First-principles data

r²SCAN shifted to the HSE06 gap predicts that MgTe<sub>6</sub>O<sub>13</sub> [R-3] has a photon energy at which the direct absorption coefficient reaches 1 μm⁻¹ of 4.36 eV, a theoretical E<sub>onset</sub> − E<sub>g</sub> of 0.11 eV, a photon energy at which the direct absorption coefficient reaches 10 μm⁻¹ of 4.39 eV, an absorption coefficient at 589 nm from direct transitions of 0.00 per μm and a limiting efficiency of a 0.5-micrometre-thick solar cell based on the direct absorption spectrum of 0.0 %.
r²SCAN+rVV10 predicts that Cs<sub>2</sub>MgHgI<sub>6</sub> [P1] has an average volume of cesium atoms by Bader partitioning of 41.9 Å³, an average volume of magnesium atoms by Bader partitioning of 7.1 Å³, an average volume of mercury atoms by Bader partitioning of 26.7 Å³ and an average volume of iodine atoms by Bader partitioning of 55.3 Å³.
DFT (r2SCAN) predicts that double perovskite La2ZnIrO6 has a ratio of bulk modulus to shear modulus of 3.40, a speed of longitudinal sound waves of 5.32 km s⁻¹, a shear wave velocity of 2.44 km s⁻¹, an average sound speed v<sub>avg</sub> of 2.75 km s⁻¹, a θ<sub>D</sub> of 352 K and a κ<sub>L</sub>,min of 1.0 W m⁻¹ K⁻¹.
DFT (r2SCAN) gives Mg<sub>5</sub>Rh<sub>2</sub>Pt [Pbam] a 4d-projected local density of states at the Fermi level per eV per rhodium atom of 0.63 and a 5d-projected local density of states at the Fermi level per eV per platinum atom of 0.18.